r2SCANh gives Al₂Mg₂BaN₄ [Cm] a ΔH_f of -1.21 eV atom⁻¹. r2SCAN+rVV10 gives wurtzite zinc telluride [P6₃mc] a B_0 of 52 GPa. In experiments on ZnTe (F-43m), the bulk modulus is 50.9 GPa. r2SCAN+rVV10 predicts that the (112̄3) face of W₅N₆ [P6₃/mcm] has an E_vac − E_F of 4.29 eV. DFT (r2SCAN) predicts that the (11-20) surface of Ca2RuGa3 [P63/mmc] has an E_vac − E_F of 3.55 eV. hybrid DFT (HSE06) predicts that CaPbTi2O6 [Pmc21] has a theoretical electronic band gap of 3.35 eV. DFT (r2SCAN) gives the (001) face of cesium lithium chromate [P2₁/c] (no spin) a specific surface energy of 0.28 J/m2. a fit to the RPA's screening (on r2SCAN's bands) gives GeSe₂O₈ [C2/c] a screening wavenumber of 1.37 Å⁻¹. HSEsol gives defect chalcopyrite Al₂CdTe₄ a theoretical electronic band gap of 2.54 eV.